MgSc4Ag5 (space group P4/mmm) | DFT-PBEsol | min. optical phonon freq. at Γ (imag. as negative) 48.71 cm^-1
Cd₃Zn₂SeTe₄(100) surface (space group Imm2), 8.8 Å film | DFT-r2SCAN | EA 3.64 eV